Simulation summary

[PBE0-D3(BJ)//ωB97X-D3(BJ)] gas-phase dissociative ionization e⁻ + GeEt2 → GeEt + C2H5⁺ + 2 e⁻ (remark: not checked against measurements): thermochemical threshold energy at 0 K = 10.63 eV
[r²SCAN] sinoite (disilicon dinitride oxide), defect pair of Al substituting for Si and a missing O atom (Al(Si)–v(O)), charge -1, atom: Si with 3 N at 1.78 to 1.79 Å, 1.4 Å from the defect (remark: the vacancy's electrons may be shared out unevenly): Bader charge of Si (ground state) = 1.67 e, change in the Bader charge of Si (from the perfect crystal) = -1.46 e
[r2SCAN-D4//ωB97X-D3(BJ)] gaseous Re(OH)2⁻, quintet, anion of: dihydroxorhenium: electronic energy of the triplet relative to the quintet = 0.15 eV
[transition-state theory on rev-vdW-DF2//r2SCAN+rVV10] clean TiN(100), reaction Ru(C6H6)(chd) → Ru(chd)* + C6H6* (and then C6H6 leaves to the gas; Ru(C6H6)(chd) = (benzene)(1,3-cyclohexadiene)ruthenium), 1.16 nm² cell, gas at 10 Pa (remark: this method missed its lab check on sticking probabilities; a higher saddle may lie on the way): log10 of the reverse rate constant in s⁻¹ (250 °C) = 3.8, log10 of the reaction probability per collision (250 °C) = 0.0
[r2SCAN+rVV10//rev-vdW-DF2] reaction WCl6* + Si* → WCl5* + SiCl* on the W(110) surface (remark: the same calculation in rev-vdW-DF2 missed its lab check; the path may rise further; only an estimate, as no saddle converged): activation barrier from the separately adsorbed reactants = 0.12 eV
[ωB97X-D3(BJ)] gaseous YH(NHMe)2, name: hydridobis(methylamido)yttrium: Y-H distance (center to ligand) = 2.038 Å, Y-N distance (center to ligand) = 2.131 Å, H-Y-N angle = 119 degrees, N-Y-N angle = 122 degrees
[r2SCAN+rVV10] single Pd atom on S-deficient freestanding monolayer 1H-MoS2, two neighbouring S atoms removed from the top surface, where it lands from above (remark: this method missed its lab check): height above the sheet's mid-plane = 1.91 Å
[transition-state theory on optB88-vdW//r2SCAN+rVV10] bare Mo(110), reaction MoO2(acac)2 → MoO(acac)2* + O* (MoO2(acac)2 = bis(acetylacetonato)dioxomolybdenum) at a full inhibitor layer of butanethiol (bound by BuSH → C4H9S* + ½ H2; 5.9 per nm²), 1.54 nm² cell, gas at 10 Pa (remark: not checked against measurements; from a constrained structure, not a true saddle; with estimated vibrations): log10 of the rate constant of the reaction from the adsorbed state in s⁻¹ (250 °C) = -43.8
[rev-vdW-DF2] clean, 2×1-reconstructed (001) face of silicon, band of the bend of SiH bonded to three Si (2 modes per cell) at the reacting site after the step Ge2H6(g) → Ge2H5* + H* (at neighbouring atoms of two dimers in one row (bare Si and bare Si)), 2.4 nm² cell (remark: not checked against measurements; the product may have lower forms): infrared intensity (per cell, field normal to the surface) = 0.1 km/mol
[HSE06 on r2SCAN+rVV10 geometries] wurtzite GaN with Yb on 8.33% of the cation sites, stress-free, one quasi-random Ga44Yb4N48 cell, uniform polarization reversal through the layered hexagonal structure (remark: not checked against measurements): switching barrier = 418.5 meV per formula unit
[ωB97M-V//ωB97X-D3(BJ)] gas-phase electron-impact dissociative ionization e + PO2I → PO2⁺ + I + 2e (remark: not checked against measurements): thermochemical threshold energy at 0 K = 12.91 eV
[r²SCAN] cubic yttrium oxide (space group No. 206), P substituting for O (P(O)): distance from the P atom to its nearest neighbour, O (charge +5) = 1.60 Å, displacement of the P atom from the lattice site (charge +5) = 2.36 Å, distance from the P atom to its nearest neighbour, O (charge +1) = 1.77 Å, displacement of the P atom from the lattice site (charge +1) = 1.45 Å, distance from the P atom to its nearest neighbour, Y (charge -1) = 2.50 Å, displacement of the P atom from the lattice site (charge -1) = 0.58 Å